Simulation summary

crystal & symmetry & system & method & carbon-13 contact hyperfine coupling [MHz] & anisotropic ¹³C HFC A$_{aniso}$ (A∥ = A$_{iso}$ + 2A_aniso) [MHz] & Voronoi atomic spin population ρ [electrons] & net s-electron spin within the atom's projector augmented-wave sphere [electrons] & N$_p$↑ − N$_p$↓ in the atom's PAW sphere [electrons] \\
\hline
4H-SiC & P6$_3$mc & Sc–B complex ($\mathrm{Sc_{Si}}$–$\mathrm{B_{Si}}$), 4H polytype, charge -1, spin 1/2, on the hexagonal site of Si and the quasi-cubic site of Si, about Cs symmetry, nucleus: C with 4 Si at 1.87 to 1.90 Å, 2.81 Å from the atom with the most spin, mean of 2 alike & HSE06 & 17.4 & 5.48 & 0.049 & 0.003 & 0.029 \\